tetragonal LiCs2SbBr6 (#123); DFT-LDA; computed VBM–CBM gap: 0.00 eV
In2Al2N3Sb (P3m1), at 2 GPa; DFT-LDA; computed VBM–CBM gap: 0.00 eV